| Formula | Symmetry | Case | Theory | Result |
|---|---|---|---|---|
| barium hafnium rhenium oxide (Ba2HfReO6) | P4/mmm | +1.12% [110]/[001] shear strain | PBE | avg. NN distance r_NN 2.221 Å; min. O–1NN distance 2.053 Å; longest O–neighbour distance in the first coordination sphere 2.122 Å |
| BiSbSe2Te | - | atomically thin sheet | PBEsol | avg. NN distance r_NN 2.920 Å; vertical height h between the lowest and highest atoms 7.001 Å; a 4.138 Å; average nearest-neighbor distance at the 6-coordinate Bi site 2.955 Å |
| zirconium orthogermanate | Cmmm | at the lattice parameters of TiGeO4 | PBE | avg. NN distance r_NN 1.890 Å; average nearest-neighbor distance at the 6-coordinate Zr site 2.028 Å |
| Ir-Al compound IrAl | Pm-3m | at the lattice parameters of NiAl | PBEsol | avg. NN distance r_NN 2.479 Å; average nearest-neighbor distance at the 8-coordinate Ir site 2.479 Å |
| Ti2NbCN2 | P-3m1 | -4.5% biaxial strain in the (0001) plane, other dimensions held | PBEsol | avg. NN distance r_NN 2.068 Å; min. C–1NN distance 2.064 Å; longest C–neighbour distance in the first coordination sphere 2.064 Å |
| Ir2PtNiAl4 | Pm | on the lattice of Ir2PtNiSi4 | PBEsol | avg. NN distance r_NN 2.425 Å; average nearest-neighbor distance at the 8-coordinate Al site 2.530 Å |
| B2F8LiNa | Amm2 | (010) biaxial strain, ε_∥ = +1%, ε_⊥ = 0 | PBEsol | avg. NN distance r_NN 1.536 Å; min. B–1NN distance 1.401 Å; longest B–neighbour distance in the first coordination sphere 1.418 Å |
| neodymium oxide chloride | Cmme | at the lattice parameters of NdOBr | PBEsol | avg. NN distance r_NN 2.588 Å; average nearest-neighbor distance at the 18-coordinate Cl site 3.531 Å |